{"formula": "the reaction Ru(MeCp)2* → Ru(MeCp)* + (MeCp)* on Ru(0001) precovered with 10.1 H per nm²", "case": "1.59 nm² cell", "xc": "rev-vdW-DF2", "remark": "this method missed its lab check on clean surfaces' barriers; the search may have missed a lower arrangement of the layer; the clean surface was searched harder than the layer; DFT didn't follow the whole path; the clean surface's value is doubtful", "transition-state energy relative to that on the clean surface, both referenced to the gas phase [eV]": 0.40}
{"formula": "Mo(CH2CHCH2)4* + O* → Mo(CH2CHCH2)3(CH2CHCH)* + OH* over Mo(110) at an O precoverage of 9.1 per nm²", "case": "1.75 nm² cell", "xc": "optB88-vdW//rev-vdW-DF2", "remark": "the same calculation in rev-vdW-DF2 missed its lab check on clean surfaces' barriers; it binds differently on the clean surface; the clean surface's cell may differ in width", "transition-state energy relative to that on the clean surface, both referenced to the gas phase [eV]": 1.64}